crystal  system  theory  remark  oxygen-17 quadrupolar coupling C_Q [MHz]  quadrupolar asymmetry parameter η$_{Q}$
Ga-Zn-O in the amorphous phase (Ga:Zn at. ratio 2:1)  O atom (bonded to 2 Ga and 1 Zn; to 2 Ga and 2 Zn without the defect; 2.94 Å from the defect) at an O vacancy (charge +2; the missing O was bonded to 3 Ga; nearest metals Ga at 2.5 Å, Ga at 3.3 Å, Zn at 3.3 Å, Zn at 3.4 Å and Ga at 3.5 Å)  r²SCAN  such values missed their lab check; a learned potential made the glass; includes a lasting rearrangement of the glass  4.12  0.70
InGaZnO$_{4}$ (amorphous, low density, 5.53 g/cm³)  O atom (bonded to 2 Ga and 1 Zn; 3.47 Å from the defect) at an O vacancy with one H 2.2 Å away (charge -1; as H on metal; the missing O was bonded to 2 In and 1 Ga; the metals nearest to the vacant site are In at 1.4 Å, In at 1.9 Å, Ga at 2.9 Å, Zn at 3.0 Å and Ga at 3.1 Å)  r²SCAN  such values missed their lab check; a learned potential made the glass; it may ionize in a larger cell; metals trap two of the electrons, and in HSE06 such forms are almost never as stable as charge +1  -5.01  0.74